Calculated properties

- amorphous In-Ga-O with In:Ga = 2:1, In atom (bonded to 5 O; 3.65 Å from the defect) at an O vacancy holding two H (charge +2; as one H on metal and a hydroxyl; the missing O was bonded to 2 In and 1 Ga; nearest metals Ga at 1.9 Å, In at 2.2 Å, In at 2.2 Å, In at 3.4 Å and In at 3.7 Å): DFT (r2SCAN) (remark: such values missed their lab check, which had only other elements; a learned potential made the glass) nuclear quadrupole interaction constant C_Q(¹¹⁵In) 322 MHz, EFG asymmetry parameter η 0.18
- amorphous In-Zn oxide (In:Zn = 5:1), In atom (bonded to 6 O; 3.83 Å from the defect) at interstitial H (charge -1; as H on metal; nearest metals In at 1.9 Å, In at 2.0 Å, Zn at 2.7 Å, In at 3.2 Å and In at 3.4 Å): DFT (r2SCAN) (remark: such values missed their lab check, which had only other elements; a learned potential made the glass; usually not the lowest form at this charge; the sign means little, as η is near 1) nuclear quadrupole interaction constant C_Q(¹¹⁵In) -75 MHz, EFG asymmetry parameter η 0.98
- amorphous In-Zn-O with In:Zn = 2:1, In atom (bonded to 5 O; 3.95 Å from the defect) at interstitial H (charge -1; as H on metal; nearest metals Zn at 1.7 Å, In at 2.1 Å, In at 3.0 Å, Zn at 3.3 Å and In at 3.9 Å): LAK on r²SCAN geometries (remark: such values missed their lab check, which had only other elements; a learned potential made the glass; usually not the lowest form at this charge) nuclear quadrupole interaction constant C_Q(¹¹⁵In) 171 MHz